First-principles data

* orthorhombic Nb-Cu-Ag compound Nb₆CuAg₃ (space group Amm2): DFT (r2SCAN) mean separation ⟨d⟩ between silver and its 14 closest neighbors 3.008 Å
* orthorhombic Hf-Ir-Pt compound HfIr₂Pt (space group Cmmm): DFT (r2SCAN) cell volume per atom 15.5 Å³/atom
* orthorhombic rubidium copper gold carbide Rb₂CuAuC₄ (space group Pmmm), at 0.5 GPa: evGW@r2SCAN calculated VBM–CBM gap 3.75 eV
* rhombohedral Ti-Ga compound Ti₃Ga₂ (space group R3̄m): DFT (PBEsol) density of states within about 0.2 eV of the Fermi energy 0.913 states/eV per atom, spin polarization near EF -3.08 %, GH 50.17 GPa, Hill-averaged Young's modulus 133.0 GPa, C11 225.0 GPa, C12 103.9 GPa